DFT results

| Crystal | Space group | Case | Method | Remark | E_form [eV per atom] | expt. |
|---|---|---|---|---|---|---|
| Zr6CoAlSb | P-62m | - | MACE-MPA-0 (machine-learned potential) | doubtful: it relaxed to a cell whose proportions differ from the given one's by over 8% | -0.46 | - |
| Lu3Ni2Ge3 | Cmcm | - | GGA-PBE | - | -0.82 | - |
| Pd2InSb | Pmma | - | GGA-PBE | - | -0.39 | - |
| WReO6 | P4/mmm | - | DFT-LDA | doubtful: it includes the strain energy of another functional's geometry | -2.25 | - |
| PbTe | P6_3/mmc | - | PET-MAD-S 1.6 (machine-learned potential) | - | -0.50 | PbTe (Fm-3m): formation enthalpy = -70.7 kJ/mol, or -0.366 eV/atom (298 K) |
| SnZnS2 | P-6m2 | - | GGA-PBEsol | doubtful: it includes the strain energy of another functional's geometry | -0.42 | - |
| ordered AlAs0.75Sb0.25 | Cm | - | r2SCAN meta-GGA | - | -0.51 | - |
| WMoTe4 | P-6m2 | - | r2SCAN+rVV10 | - | -0.19 | - |
| tetradymite-type Sb2SeTe2 | R-3m | - | r2SCAN+rVV10 | doubtful: it includes the strain energy of another functional's geometry | -0.19 | - |
| CdMg4S4Te | R3m | - | PET-OMat-S (machine-learned potential) | - | -1.16 | - |
| Ga2AlBN4 | P-6m2 | - | MACE-MPA-0 (machine-learned potential) | doubtful: it includes the strain energy of another functional's geometry | -0.11 | - |
| TaWMoP3 | Amm2 | - | revTPSS | doubtful: it includes the strain energy of another functional's geometry | -0.69 | - |
| NaLiY2S4 | P-1 | P-1 atomic arrangement | DFT-LDA | doubtful: it includes the strain energy of another functional's geometry | -1.97 | - |
| TaSTe | R3m | - | PBE+D3(BJ) | - | -0.72 | - |
| La2Sc2PbSi | I4mm | - | r2SCAN meta-GGA | doubtful: it includes the strain energy of another functional's geometry | -0.64 | - |
| Mn3Fe3O8 | R-3m | - | GGA-PBE | not the ground state | -1.29 | - |
| Y2Ga3Al2N7 | R3m | - | GGA-PBE | doubtful: it includes the strain energy of another functional's geometry | -0.69 | - |
| MgCu3S2Se2 | P3m1 | - | DFT-LDA | - | -0.40 | - |
| Sr2TiSnO6 | C2/m | - | GGA-PBEsol | doubtful: it includes the strain energy of another functional's geometry | -2.77 | - |
| SiC | Imm2 | - | GGA-PBE | - | 0.43 | SiC (3C, F-43m): formation enthalpy = -62.7 kJ/mol, or -0.325 eV/atom (298 K) |
| NiZn | R-3m | atoms initially in the CuPt-type arrangement | GGA-PBE | - | -0.14 | - |
| Pd2Ge | P63/mmc | - | PET-MAD-S 1.6 (machine-learned potential) | - | -0.41 | - |
| Ca2TiSnO6 | Amm2 | - | GGA-PBE | - | -2.61 | - |
| rock-salt InP | Fm-3m | - | MACE-MPA-0 (machine-learned potential) | - | 0.00 | InP (F-43m): formation enthalpy = -0.46 eV/atom (298 K) |